formula; symmetry; system; theory; remark; result
WNbS4; P-6m2; -; PBEsol; doubtful: it includes the strain energy of another functional's geometry; formation enthalpy -1.01 eV atom⁻¹
HfSnO4; Cmmm; under biaxial strain of +0.5% in the (001) plane; HSE06; -; computed smallest direct gap 4.045 eV